Calculated properties

GeC (germanium carbide) in P-6m2 was studied in rev-vdW-DF2, where its volume equals 15.7 Å³ per atom.